Calculated properties

IrCoAl2 in I4/mmm by DFT (PBEsol) => atomic volume 12.5 A^3/atom
tetragonal Pb2SbBr in P4/mmm by PET-MAD-S 1.6 (machine-learned potential) => minimum optical phonon frequency ω_min at the Γ point (imaginary modes negative) -42.35 cm^-1
rhombohedral WSTe in R3m by r²SCAN+rVV10 => theoretical band gap 0.60 eV
tetragonal Al2TiLuO6 in P4/mmm by SevenNet-0 (machine-learned potential) => atomic volume 9.7 A^3/atom
GaAlN2 in P3m1, P3m1 order with 50% unlike pairs by PET-OMat-S (machine-learned potential) => relative energy vs. the P3m1 ordering with 33% heteroatomic pairs 0.917 meV atom⁻¹
tetragonal NbHfO4 in P-4m2 by BLYP (remark: doubtful: it includes the strain energy of another functional's geometry) => formation energy per atom -3.02 eV/atom
monoclinic Mo2NbEr in P2/m by DFT (PBEsol) => theoretical band gap 0.00 eV
rhombohedral Os2LiCs2O6 in R-3 by DFT-LDA (remark: doubtful: it includes the strain energy of another functional's geometry) => formation energy per atom -1.46 eV/atom
monoclinic dicopper tin trisulfide in Cm by r2SCAN meta-GGA => shortest bond length from S to its first coordination sphere 2.244 Å, maximum first-shell S–neighbour separation r_max 2.519 Å
tetragonal zirconia in P42/nmc by rigid-ion Morse (force field) (remark: doubtful) => bulk modulus B 303 GPa [lab value: ZrO2 (phase not stated): bulk modulus = 212 GPa]
Sn3Zn2CdS3Se3 in P31m by RPBE => CBM effective mass 0.43 m0
orthorhombic SiGe in Imm2 by HSE06@PBE => theoretical band gap 1.05 eV [lab value: Si0.5Ge0.5 (alloy, amorphous): optical gap = 1.43 eV (film, hydrogenated a-Si,Ge:H, about 50 at.% Ge, magnetron sputtered, Tauc plot)]